[TASK] V_O + S near the interface of a-SiO₂ on a-InGaZnO₄ (model 2), 2.3 Å from interface 1 on the amorphous InGaZnO₄ side (remark: one site in one model; the glass itself may hold the carrier; includes a wider rearrangement of the stack; the same calculation in HSE06 missed its lab check): transition level above valence band of amorphous InGaZnO4 (+2/0) = 0.65 eV
[HISS] an O vacancy with added H near the interface of amorphous Al2O3 on amorphous InGaZnO4, 6.6 Å into the amorphous InGaZnO4 from interface 2 (remark: one site in one model; one charge is only metastable; the glass itself may hold the carrier; the passivant doesn't stay bonded at the defect; includes a wider rearrangement of the stack; the same calculation in HSE06 missed its lab check): transition level above valence band of amorphous InGaZnO4 (+3/+2) = 4.19 eV
[r²SCAN] an O vacancy near the interface of amorphous HfO2 on amorphous InGaZnO4, 6.4 Å into the amorphous InGaZnO4 from interface 1, at a site bonded to 1 Ga + 2 In + 1 Zn (remark: one site in one model; one charge is only metastable; the glass itself may hold the carrier; the defect moves or rebonds away from this site; not converged with the cell's size; a lower structure may be missing; the same calculation in HSE06 missed its lab check): transition level above valence band of amorphous InGaZnO4 (+2/0) = 2.38 eV